First-principles data

- breakdown of adsorbed Al(N(CH3)2)2F into surface-bound Al(N(CH3)2)F and N(CH3)2 fragments on the aluminum-terminated (10-11) face of Ni2Al3: RPBE//rev-vdW-DF2 (remark: this method puts whole depositions too far uphill) reaction energy with each species adsorbed separately 0.05 eV
- the reaction CF3C(O)CC(CF3)O* → CC(CF3)O* + CF3CO* on Ir(100): r2SCAN+rVV10//rev-vdW-DF2 (remark: not checked against measurements) reaction energy with each species adsorbed separately -0.14 eV
- the reaction PF3* → PF2* + F* on Rh(100): rev-vdW-DF2 (remark: not checked against measurements) reaction energy with each species adsorbed separately 0.05 eV
- reaction of adsorbed cyclo[C(O)CH2CH2CCHCH2CH2CH] with adsorbed O to adsorbed cyclo[C(O)CCH2CH2CHCCH2CH2] and OH on Pt(111): RPBE//rev-vdW-DF2 (remark: not checked against measurements) reaction energy with each species adsorbed separately -0.02 eV
- reaction C2* → 2 C* on Ru/Si-terminated CsCl-type RuSi(110) precovered with 12.3 Si per nm², supercell area of 0.97 nm²: r2SCAN+rVV10//rev-vdW-DF2 (remark: not checked against measurements; the surface itself rearranges) reaction energy with each species adsorbed separately -0.05 eV
- reaction Al(N(CH3)2)2(Me-amd)* → Al(N(CH3)2)(Me-amd)* + N(CH3)2* on Al/Cu-terminated η2-CuAl(001) (axes b < c < a), Me-amd: N,N'-dimethylacetamidinate: r2SCAN+rVV10//rev-vdW-DF2 (remark: this method puts whole depositions too far uphill) reaction energy with each species adsorbed separately 0.31 eV
- the reaction SiClCH3* → SiCH3* + Cl* on Si-terminated HfSi(210) (axes b < c < a): r2SCAN+rVV10//rev-vdW-DF2 (remark: not checked against measurements) reaction energy with each species adsorbed separately 0.12 eV
- Al(Me-amd)Cl2 dissociation on Al-terminated NiAl(100) (Al(Me-amd)Cl2* → AlCl2* + Me-amd*), Me-amd: N,N'-dimethylacetamidinate: r2SCAN+rVV10//rev-vdW-DF2 (remark: this method puts whole depositions too far uphill) reaction energy with each species adsorbed separately 0.58 eV
- non-crystalline SiO2 with free OH at an areal density of 1.4 nm⁻², etch step (*O)SiF3 + HF(g) + NH3(g) → *OH + NH3(g) + SiF4(g) (HF breaking the last Si-O back bond, with NH3 as the proton's relay; once the site has reacted with 2 HF), surface Si with pre-reaction bonds to F of 1.56, 1.57 and 1.58 Å and to O of 1.59 Å, of which the 1.59 Å one breaks, lateral cell area 1.45 nm²: HSE06-D3(BJ)//r2SCAN+rVV10 with a CCSD(T) cluster correction (remark: not checked against measurements; one patch of a glass that a learned potential made; one site of one small amorphous model; the product is barely a minimum; the surface is metastable, as it has a lower form) reaction energy ΔEr (free reactants to adsorbed products, desorption excluded) -0.98 eV, ΔE_des for removal of both gas-phase products 1.07 eV
- the reaction RhCl2* → RhCl* + Cl* on Al/Rh-terminated RhAl(110) precovered with 5.9 AlCl per nm², 1.01 nm² cell: RPBE//rev-vdW-DF2 (remark: this method puts whole depositions too far uphill; the layer rearranges into a higher form than its reference, and a lower one may exist; an adsorbed state may be short-lived) reaction energy with each species adsorbed separately -2.83 eV
- breakdown of CH3OH already adsorbed on Al/Ru-terminated RuAl(110) into CH3* and OH*: RPBE//rev-vdW-DF2 (remark: not checked against measurements) reaction energy with each species adsorbed separately -0.62 eV
- bare bixbyite In2O3(111), ligand transfer O* + SOBr2 → O-SOBr* + Br*, which hands Br to a top In atom (originally bonded to 5 O), 1.78 nm² cell: HSE06-D3(BJ)//r2SCAN+rVV10 (remark: not checked against measurements; the ligand ends on another atom) ΔE (separated reactants → product, best site) -3.12 eV
- the reaction Al(CH3CH(CH2)CH3)Cl* → Al(CH3CH(CH2)CH3)* + Cl* on Al-terminated D023-ZrAl3(110): r2SCAN+rVV10//rev-vdW-DF2 (remark: this method puts whole depositions too far uphill) reaction energy with each species adsorbed separately 0.03 eV
- reaction H2* → 2 H* on Si-terminated IrSi(011) (axes b < a < c) precovered with 8.9 Cl per nm², supercell area of 1.57 nm²: optB88-vdW//rev-vdW-DF2 (remark: not checked against measurements) reaction energy with each species adsorbed separately -0.86 eV
- the reaction cyclo[CH(SiH2)CHCHCHCH]* → (Cp)* + SiH2* on Co/Si-terminated CoSi2(110): RPBE//rev-vdW-DF2 (remark: not checked against measurements) reaction energy with each species adsorbed separately 0.12 eV
- 2×1-reconstructed Si(001) surface with its top layer of Ge, otherwise clean, reaction SiHCl* → SiCl* + H* (decomposition of an adsorbed fragment; the group's H moves to a surface Ge atom that is two bonds from its site) bridging the two atoms of one dimer (Ge and Ge), cell area 2.36 nm²: HSE06-D3(BJ)//r2SCAN+rVV10 (remark: not checked against measurements) energy of reaction 0.36 eV
- reaction Ni(CH2CHCH)* → Ni* + CH2CHCH* on Ni/Si-terminated NiSi(010) (axes b < a < c): RPBE//rev-vdW-DF2 (remark: this method puts whole depositions too far uphill) reaction energy with each species adsorbed separately 0.03 eV
- reaction Sc(CH3NCH2)(N(CH3)2)* → Sc(N(CH3)2)* + CH3NCH2* on Sc/Si-terminated ScSi(010) (axes c < a < b): rev-vdW-DF2 (remark: this method puts whole depositions too far uphill) reaction energy with each species adsorbed separately 1.66 eV
- amorphous As2Se3, reaction As-As + H2 → As-H + H-As of one molecule with one As-As bond, at one 2.54 Å bond picked as typical, with the attacked As bonded to 2 Se and 1 As, and the leaving As to 2 Se and 1 As at angles of 86° and 96° to the bond: PBE0-D3(BJ) on r2SCAN+rVV10 geometries (remark: the same calculation in r2SCAN+rVV10 missed its lab check on reaction energies; a learned potential made the glass) net reaction energy E_rxn (reference: molecule in vacuum and empty glass matrix, negative values favorable) 0.23 eV
- elementary step N2O* → NO* + N* on Cl-covered Mo(110) with 8.9 preadsorbed Cl atoms per nm², supercell area of 1.12 nm²: RPBE//rev-vdW-DF2 (remark: not checked against measurements; the layer rearranges into a higher form than its reference, and a lower one may exist; an adsorbed state may be short-lived) reaction energy with each species adsorbed separately -1.19 eV
- reaction Al(N(CH3)2)2(CH3)* → Al(N(CH3)2)(CH3)* + N(CH3)2* on Al-terminated Al3Ti(110) precovered with 8.6 C per nm², supercell area of 1.4 nm²: optB88-vdW//rev-vdW-DF2 (remark: this method puts whole depositions too far uphill; the surface itself rearranges; the layer rearranges into a lower form than its reference; the layer has a lower arrangement that the search missed; may include a further rebuilding of the surface) reaction energy with each species adsorbed separately 0.07 eV
- the reaction HfCp(NH)Cl3* → Hf(HCl)CpNCl2* on Hf/N-terminated HfN(100): RPBE//rev-vdW-DF2 (remark: this method puts whole depositions too far uphill; an adsorbate's ring lies on the surface, and has nearly left its metal) reaction energy with each species adsorbed separately 3.13 eV
- bare 4H-SiC(11-20), etch step F2(g) → F (on 1 C) + F (on 1 Si) (F2 breaking its F-F bond), 1.07 nm² supercell: HSE06-D3(BJ)//r2SCAN+rVV10 (remark: not checked against measurements) energy change from the separated reactants to the product -6.82 eV
- the reaction Al(CH3CH(CH2)CH3)(Me-amd)* → Al(CH3CH(CH2)CH3)* + Me-amd* on Al/Cu-terminated θ-CuAl2(101), Me-amd: N,N'-dimethylacetamidinate: optB88-vdW//rev-vdW-DF2 (remark: this method puts whole depositions too far uphill) reaction energy with each species adsorbed separately 0.36 eV